Computed values

Compound	System	Functional	Remark	out-of-plane IR intensity per cell [km/mol]
α-cristobalite SiO$_2$(101) surface with 4.9 single silanol groups per nm²	band of the bend of OH bonded to Si (mixed with the Si-O stretch of OH bonded to Si; motion of the slab's own bonds; the lower in wavenumber of 2 such; 2 modes per cell) at the reacting site after the step O-SiMe3* + AlCl3 → O-AlCl2* + SiMe3Cl (earlier: SiMe3(NMe2) binds at O-H and loses NMe2 as HNMe2), supercell cross-section 1.6 nm²	rev-vdW-DF2	not checked against measurements; the product may have lower forms	11
Si(001)-(2×1) surface terminated with hydrogen except at the reaction site	band of the antisymmetric Si-H stretch of SiH3 bonded to Ge (4 modes per cell) at the reacting site after the step Si2H6(g) → SiH3* + SiH3* (at the two atoms of one dimer (bare Ge and bare Ge)), supercell cross-section 2.4 nm²	PBEsol	not checked against measurements; the product may have lower forms	10
NH$_2$/NH-terminated β-Si$_3$N$_4$(0001) (6.0 NH$_2$ nm⁻², 6.0 NH nm⁻²)	band of the bend of NH bonded to two Si (the 2nd highest in wavenumber of 3 such; 2 modes per cell) at the reacting site after the step N-H* + Si(nPr)Cl3 → N-Si(nPr)Cl2* + HCl, supercell cross-section 1.5 nm²	rev-vdW-DF2	not checked against measurements; the product may have lower forms	9.1